Simulation summary

Formula	Case	Method	Remark	Binding energy E_b of the silicon 2p3/2 level with respect to the vacuum level of the surface without adsorbates (calibrated to one measured line) [eV]	Si 2p3/2 core-level shift with respect to the substrate line [eV]	ΔBE_initial(Si 2p3/2) vs. substrate peak [eV]	Si 2p3/2 XPS shift due to final-state effects, measured from the substrate's own peak [eV]
Si(100)-(2×1), with one OH and one H on each dimer, and every OH on the same side of the row	surface Si atom (bonded to H and 2 Si, and to O of the adsorbate; 1.4 Å below the adsorbate-free surface's top heavy atom) beside reacted MeSO3H (split into CH4O2S (with no bond to the surface) and O (on Si)), coverage 0.85 per nm²	r2SCAN ΔSCF on r2SCAN+rVV10 geometries	its lab check passed, but had no case like this; other products may be lower	104.70	1.13	0.47	0.66